Relaxed structures from a DFT study of Sc on Al's site next to Si on Al's site in AlN (P63mc)

They can include metastable forms, forms that only their symmetry keeps from distorting, and reference structures, such as a clean host or a free molecule. Many lattices were held, and may come from another functional. Learned potentials proposed many of the starting structures, and made any amorphous part.

A supercell with the defect (78 Al, 80 N, 1 Sc and 1 Si atoms, charge -1), relaxed in r2SCAN:
160
Lattice="-12.4285 0 0 6.2142 -5.3817 9.9579 -1.5536 13.4542 0" pbc="T T T"
Al -12.429 1.799 0.001
Al -6.212 1.794 -0.001
Al -3.105 1.792 0
Al -7.761 4.456 0.043
Al -9.304 7.178 0.04
Al -3.107 7.179 0.002
Al -7.749 9.87 0.026
Al -4.644 9.876 0.01
Al -3.105 12.563 0.002
Al -6.201 7.187 0.052
N -10.874 -0.902 1.887
N -7.766 -0.894 1.899
N -4.664 -0.904 1.891
N -1.551 -0.889 1.906
N -9.32 1.795 1.894
N -6.215 1.795 1.895
N -3.107 1.792 1.9
N -0.002 1.796 1.903
N -10.869 4.49 1.895
N -7.767 4.456 1.943
N -4.668 4.489 1.889
N -1.553 4.493 1.885
N -9.333 7.187 1.932
N -6.194 7.18 1.946
N -3.109 7.179 1.9
N 0.007 7.178 1.895
N -10.872 9.87 1.888
N -7.772 9.868 1.918
N -4.649 9.875 1.913
N -1.551 9.865 1.896
Al -10.867 0.89 2.47
Al -7.768 0.9 2.489
Al -4.67 0.889 2.471
Al -1.554 0.901 2.506
Al -9.328 3.582 2.51
Al -6.204 3.584 2.515
Al -3.112 3.6 2.465
Al 0 3.6 2.478
Al -10.878 6.277 2.505
Al -7.764 6.272 2.48
Al -4.652 6.272 2.514
Al -1.552 6.29 2.476
Al -9.328 8.976 2.506
Al -6.205 8.975 2.501
Al -3.104 8.973 2.495
Al 0.005 8.973 2.484
Al -10.874 11.66 2.483
Al -7.77 11.663 2.496
Al -4.661 11.664 2.489
Al -1.55 11.659 2.483
N 1.578 0.882 4.349
N -3.11 3.609 4.338
N -9.317 -1.798 4.385
N -6.217 -1.796 4.394
N -3.119 -1.794 4.379
N 0.009 -1.796 4.375
N -7.768 0.895 4.384
N -4.685 0.883 4.354
N -1.56 0.907 4.424
N -9.336 3.586 4.409
N -6.2 3.587 4.411
N -0.013 3.608 4.362
N -7.77 6.274 4.391
N -4.652 6.272 4.407
N -1.554 6.306 4.365
N 1.548 6.273 4.402
N -9.323 8.969 4.402
N -6.215 8.969 4.399
N -3.107 8.978 4.393
N 0.005 8.972 4.385
Al -3.16 1.827 4.917
Al 0.045 1.809 4.933
Al -1.575 4.51 4.935
Al -7.769 -0.895 4.98
Al -4.661 -0.893 4.976
Al -1.555 -0.92 4.981
Al 1.556 -0.897 4.973
Al -9.32 1.789 4.985
Al -6.218 1.793 4.987
Al -7.766 4.48 4.989
Al 1.53 4.478 5.019
Al -9.322 7.166 4.983
Al -6.212 7.166 4.984
Al -3.109 7.182 4.986
Al -0.002 7.178 4.981
Al -7.767 9.864 4.985
Al -4.664 9.87 4.985
Al -1.55 9.868 4.981
Al 1.554 9.866 4.983
Al -4.633 4.475 5.051
N -1.557 -1.044 6.835
N 0.219 1.835 6.766
N -3.346 1.923 6.758
N -1.623 4.582 6.812
N -6.217 -3.591 6.883
N -3.13 -3.603 6.883
N 0.015 -3.61 6.879
N 3.111 -3.595 6.881
N -7.767 -0.903 6.882
N -4.663 -0.888 6.879
N 1.565 -0.914 6.876
N -6.258 1.793 6.88
N 3.144 1.788 6.878
N -7.774 4.478 6.887
N -4.62 4.48 6.924
N 1.505 4.477 6.912
N -9.328 7.168 6.884
N -6.22 7.167 6.884
N -3.122 7.208 6.881
N -0.004 7.177 6.882
Al -6.211 -1.796 7.467
Al -3.109 -1.811 7.466
Al 0 -1.817 7.462
Al 3.111 -1.804 7.469
Al -7.768 0.895 7.476
Al -4.718 0.917 7.458
Al 1.612 0.888 7.46
Sc -1.533 1.026 7.452
Al -0.131 3.516 7.517
Al -6.176 3.596 7.46
Al 3.082 3.586 7.465
Al -7.77 6.267 7.467
Al -4.648 6.253 7.464
Al -1.581 6.319 7.463
Al 1.54 6.261 7.474
Al -6.221 8.954 7.469
Al -3.116 8.984 7.467
Al 0.006 8.962 7.471
Al 3.108 8.96 7.468
Si -2.687 3.345 7.607
N -4.666 -4.482 9.372
N -1.553 -4.479 9.369
N 1.557 -4.487 9.372
N 4.663 -4.481 9.368
N -6.208 -1.788 9.368
N -3.106 -1.797 9.372
N 0.004 -1.802 9.368
N 3.109 -1.795 9.37
N -4.647 0.91 9.363
N 1.558 0.899 9.367
N 4.665 0.898 9.375
N -6.218 3.588 9.37
N -3.115 3.612 9.367
N 0.026 3.605 9.437
N 3.111 3.587 9.371
N -7.771 6.28 9.371
N -4.662 6.298 9.371
N -1.556 6.278 9.367
N 1.559 6.288 9.377
N -1.537 0.868 9.56
Al -4.676 4.504 9.929
Al -6.216 7.177 9.95
Al -3.108 -3.587 9.956
Al -4.65 -0.888 9.954
Al 1.547 -0.893 9.953
Al 4.663 -0.893 9.952
Al -6.207 1.801 9.956
Al 4.661 4.481 9.95
Al -3.109 7.18 9.956
Al 0 7.171 9.954
